DFT results

The S adatom on the (111) surface of copper in Fm$\bar{3}$m (surface: vicinal (332) (unreconstructed), step: B (close-packed, triangular microfacet), terrace width: 11.7 Å, coverage: 1 S/7.6 Å of step, site: mid-terrace fcc hollow, coordination: 3 Cu_terrace) was studied in DFT-PBEsol, where its vertical distance above the unrelaxed terrace plane equals 1.58 Å and its closest S-Cu contact equals 2.19 Å.